Calculated properties

Cu<sub>3</sub>TeS<sub>3</sub>Cl in R3m, #160, ε<sub>biax</sub> = +2% in the (0001) plane; PBEsol (remark: doubtful); one-third of the trace of the high-frequency dielectric tensor 11.09; orientationally averaged refractive index in the long-wavelength limit 3.329
Ti2AlN in P63/mmc, -0.8% biaxial strain in the (0001) plane; SevenNet-0 (machine-learned potential); volume 13.2 A^3/atom